Simulation summary

Compound, Space group, System, Method, Result
AlKF₄, No. 119, -, HSE03, calculated min. direct gap 8.307 eV
CdCl2-type MnCl₂, No. 166, same cell size and shape as CdCl₂, LDA+U, calculated band gap E_g 3.61 eV
Co₄WTi, No. 216, -, EAM (force field), VRH shear modulus G 75.80 GPa; polycrystalline Young's modulus (Hill) 201.2 GPa; C11 273.2 GPa; C12 154.1 GPa; C44 89.05 GPa
HfZrPb₂O₆, No. 123, -, SevenNet-l3i5 (machine-learned potential), formation energy per atom -2.46 eV atom⁻¹